Within r²SCAN+rVV10, GaAlP2 (P-4m2) is found to have a heat of formation of -0.61 eV/atom.
Within DFT (r2SCAN), Ni6O7 (P-1) is found to have a volumetric mass density of 6.32 g/cm3, an energy relative to competing phases of 49 meV atom⁻¹ and an E_coh of 4.78 eV/atom.
Within r²SCAN+rVV10, CrSnS3 (R-3) (remark: the magnetic order is undecided) is found to have a magnetic moment per atom of 0.00 μ_B/atom.
SnCd2GeP4 (I-4) was studied in hybrid DFT (HSE06), where its calculated direct band gap equals 1.41 eV, its calculated E_gap with SO coupling equals 1.40 eV, its volumetric mass density equals 4.68 g/cm3 and its energy relative to competing phases equals 4 meV atom⁻¹.
Within r²SCANh, SiTe8Se7O32 (P1) is found to have a calculated E_gap with SO coupling of 4.13 eV, a volumetric mass density of 4.63 g/cm3 and an energy relative to competing phases of 58 meV atom⁻¹.
Within DFT (r2SCAN), CrB-type YSi (Cmcm) is found to have a magnetic moment per atom of 0.00 μ_B/atom.
AlZnSbTe (Pmm2) was studied in r²SCAN+rVV10, where its volumetric mass density equals 4.94 g/cm3, its energy relative to competing phases equals 45 meV atom⁻¹ and its E_coh equals 3.02 eV/atom.
The (01-15) surface of La4N3S (R-3m) was studied in DFT (r2SCAN), where its specific surface energy equals 0.85 J m-2.
Within RPBE, the SnNi4Sc(111) surface (F-43m) is found to have a non-dissociative CO adsorption energy with the RPBE functional of -1.31 eV.
Within r²SCAN0, Al16CdBa7O32 (P1) is found to have a magnetic moment per atom of 0.00 μ_B/atom.
The v_Cu (q = 0) defect in Cu3KS2 (C2/m) was studied in DFT (r2SCAN), where its vacancy-induced change in total magnetic moment equals 0.00 μB.
The N_i defect in Al3Sr2 (Fdd2) was studied in DFT (r2SCAN) (remark: in a cell of 20 atoms), where its binding energy of a single interstitial N atom equals 1.57 eV and its ΔV_rel(N_i) equals -1.4 Å^3.
Within DFT-PBEsol, UNiAs2 (P4/nmm) is found to have a magnetic moment per atom of 0.00 μ_B/atom.
Within r²SCAN+rVV10, Sn2CoDy (P4/nmm) is found to have an elongation of the Wulff shape of 1.3, a particle flatness (Wulff model) of 1, an area-weighted mean surface energy from the Wulff construction of 1.17 J m-2, a 5 nm particle formation energy of -0.228 eV/atom and a particle sphericity from the Wulff construction of 0.95.
Within the study of a defect (r²SCAN, against HSE06's band edges), the Ga_i defect in Bi2O2S (Pnnm) is found to have an E_form (mid-gap Fermi level, growth conditions favoring the defect) of 0.90 eV and a midgap interstitial formation energy E_form relative to the elemental phase of -0.96 eV.
Within DFT (r2SCAN), the Ga2Mo2C(0001) surface (P63/mmc) is found to have a specific surface energy of 1.85 J m-2.
Pt2S3 (R-3m) was studied in r²SCAN+D4, where its volume equals 18.2 Å³/atom.
The v_Cu (q = 0) defect in sulvanite-type TaCu3Se4 (P-43m) (Cu-rich) was studied in DFT (r2SCAN), where its defect formation energy equals 1.00 eV.
SnCsS3 (P-1) was studied in r²SCAN+rVV10, where its K_0 equals 19 GPa.
the IrCa2(101) surface (I4/mcm) was studied in DFT (r2SCAN), where its specific surface energy equals 0.74 J m-2.
Lu3CuO6 (P-1) was studied in r²SCAN+U, where its heat of formation equals -3.10 eV/atom.
CsAsBr4 (P-1) was studied in r²SCAN+rVV10, where its K_0 equals 15 GPa.
Within the study of adsorption in HSE06+D4 (starting from r²SCAN's structures), the (11-20) surface of Sc3Rh4Ga (R-3m) is found to have an adsorption energy of oxygen from HSE06 with the D4 dispersion correction of -1.94 eV.
The (110) surface of KCuO2 (Cmcm) was studied in DFT (r2SCAN), where its specific surface energy equals 0.23 J m-2.
Within hybrid DFT (HSE06), LaAsO3 (P21/m) is found to have a volume of 14.1 Å³/atom.
Within derived from HSE06, and from the study of doping limits (r²SCAN+rVV10, against HSE06's band edges), HgMg2Se3 (Cc) is found to have a separation of the n-type and p-type Fermi-level pinning energies of 1.95 eV.
The Ba_i defect in Ba6Si2O (P21/c) was studied in the study of a defect in DD-RSH-CAM (with r²SCAN's lattice and size correction), where its defect acceptor ionization energy E_A − E_V from DD-RSH-CAM equals 0.16 eV.
Bi4SiSe7 (P-3m1) was studied in r²SCAN+D4, where its magnetic moment per atom equals 0.00 μ_B/atom.
Within r²SCAN, harmonic, CdHf3C2 (P63/mmc) is found to have a min. optical phonon freq. at Γ (DFT-r2SCAN, neg. if imag.) of 29 cm^-1, a r2SCAN maximum zone-center phonon frequency without the nonanalytic correction of 615 cm^-1, a lowest cell-doubling phonon frequency (r2SCAN, negative if imaginary) of 19 cm^-1, a phonon ω_min (r2SCAN, negative if imaginary, else 0) of 0 cm^-1, a highest r2SCAN phonon frequency of 659 cm^-1 and a centre of gravity of the r²SCAN vibrational density of states of 282 cm^-1.
LiTiVO4 (P4322) was studied in r²SCAN+U, where its largest atomic magnetic moment equals 1.48 μB, its magnetisation μ_0M equals 0.00 T and its energy of the lowest non-ferromagnetic order relative to the ferromagnetic state equals -5 meV per magnetic atom.
GeAs2 (Pbam) was studied in r²SCAN+D4, where its barrier height for layer gliding equals 2.00 meV/Å^2.
The (110) surface of NaSrHfSbO6 (F-43m) was studied in DFT (r2SCAN), where its E_vac − E_VBM equals 6.70 eV.